First-principles data

Calculations on bis(ethylcyclopentadienyl)ruthenium adsorbed on a full inhibitor layer of phenol (bound by phenol → C6H5O* + ½ H2; 2.5 per nm²) on bare Ru(0001) (1.57 nm² cell, gas at 10 Pa) with transition-state theory on r²SCAN+rVV10 (remark: not checked against measurements; with estimated vibrations) yield a log10(equilibrium coverage) of the molecularly adsorbed species at 250 °C, as a fraction of sites and with reactions neglected of -6.0.
With transition-state theory on rev-vdW-DF2//r²SCAN+rVV10, we obtain for the reaction [C2H3O2]* + Hf(OiPr)4 → OiPr* + [C2H3O2]Hf(OiPr)3* (Hf(OiPr)4 = tetraisopropoxohafnium) at a full inhibitor layer of acetic acid (bound by AcOH → C2H3O2* + ½ H2; 6.7 per nm²) on bare Cu(111) (1.48 nm² cell, gas at 10 Pa) (remark: not checked against measurements; a lower path may exist; with estimated vibrations) a log10 of the forward rate constant from the adsorbed state (s⁻¹) at 250 °C of -16.3.
Calculations on the reaction N-H* + Hf(NMe2)4 → N-Hf(NMe2)3* + HNMe2 (Hf(NMe2)4 = tetrakis(dimethylamido)hafnium) on aminated m-HfO₂(001) with 3.8 bridging NH₂/nm² and 3.8 bridging OH/nm² (supercell area of 1.06 nm²) with r²SCAN+rVV10 (remark: not checked against measurements; the slab has a lower form) yield an energy change of reaction from isolated reactants to adsorbed products of -1.63 eV, a reaction energy to the fully separated products, referenced to the separated reactants of -1.12 eV, a reaction energy between isolated reactants and isolated products, surface annealed of -1.32 eV and a desorption energy of the gaseous by-product of 0.51 eV.
With optB88-vdW//r²SCAN+rVV10, we obtain for the reaction [C4H9S]* + Hf(NEtMe)4 → NEtMe* + [C4H9S]Hf(NEtMe)3 (Hf(NEtMe)4 = tetrakis(ethylmethylamido)hafnium) at a full inhibitor layer of butanethiol (bound by BuSH → C4H9S* + ½ H2; 6.1 per nm²) on bare W(110) (1.48 nm² cell) (remark: not checked against measurements; an inhibitor lifts off the surface, over an unknown barrier; from a constrained structure, not a true saddle) a ΔE‡ relative to the separated reactants of 8.57 eV and a reaction barrier from the adsorbed state of 9.37 eV.
Calculations on the reaction O-H* + Ru(EtCp)(NC4H4) → O-Ru(EtCp)* + pyrrole (Ru(EtCp)(NC4H4) = (ethylcyclopentadienyl)(pyrrolyl)ruthenium) at a full inhibitor layer of (dimethylamino)trimethylsilane (bound by SiMe3(NMe2) + H* → SiC3H9* + C2H7N; 2.8 per nm²), less one molecule per cell, on amorphous SiO2 with 4.1 OH per nm² (1.45 nm² cell, gas at 10 Pa) with transition-state theory on optB88-vdW//r²SCAN+rVV10 (remark: not checked against measurements; from a constrained structure, not a true saddle; one patch of a glass that a learned potential made; the slab has a lower form; the top may be a constrained point on the way into the layer; with estimated vibrations) yield a log10 of the forward rate constant from the adsorbed state (s⁻¹) at 250 °C of 2.4, a log10 of the backward rate constant (s⁻¹) at 250 °C of 6.8 and a log10 of the reaction probability per impingement at T = 250 °C of -8.2.
Calculations on tricarbonyl(trimethylenemethane)ruthenium adsorbed on a full inhibitor layer of dichlorodimethylsilane (bound by SiMe2Cl2 → SiC2H6Cl* + Cl*; 1.7 per nm²) on bare TiN(100) (1.78 nm² cell) with transition-state theory on rev-vdW-DF2//r²SCAN+rVV10 (remark: not checked against measurements; its electronic state is in doubt; with estimated vibrations) yield an Arrhenius activation energy for molecular desorption (250 °C) of 0.89 eV, a log10(k_des/s⁻¹) for molecular desorption at 150 °C of 6.9, a log10(k_des/s⁻¹) for molecular desorption at 250 °C of 8.9 and a log10(k_des/s⁻¹) for molecular desorption at 350 °C of 10.3.